* one N atom replacing one O atom in a-InGaZnO₄, O site originally coordinated by two Ga at 1.89 and 1.89 Å and one In at 2.20 Å: HSE06 (relaxed in HSE06) (remark: a learned potential made the glass; not checked against measurements, and a related check on crystals missed; one site in one model) reaction energy of filling the O vacancy (negative if favourable) (from ½N2, charge 0 when empty and -1 when filled, Fermi level at the conduction band minimum) -0.04 eV, reaction energy of filling the O vacancy (negative if favourable) (from ½N2, charge +2 when empty and -1 when filled, Fermi level at the conduction band minimum) 0.66 eV